SevenNet-0+D3(BJ) (machine-learned potential) run on monoclinic H₆AlO₄Br [C2/c], point defect Cl_Br, 1 in 4 finished: substitutional energy = -0.24 eV
DFT (r2SCAN) run on Y6GeP2Se3 [P-1], neutral Se vacancy (site 1 of 2), 36-atom cell finished: avg. 1NN radial relaxation around the defect (+ outward, − inward) = -0.001 angstrom, largest displacement of a host atom = 0.019 angstrom
DFT (r2SCAN) run on Sc5CoZn4 [P4/mmm], Al substituting for Zn (8-fold site), 1 in 16 finished: electronic DOS in a window of about ±0.4 eV centered on the Fermi energy = 0.651 states/eV per atom, spin polarisation in the vicinity of the Fermi level = 4.61 %, largest on-site spin moment = 1.419 Bohr magnetons
DFT (r2SCAN) run on Hf3TiC3N [Amm2] finished: electronic DOS in a window of about ±0.4 eV centered on the Fermi energy = 0.186 states/eV per atom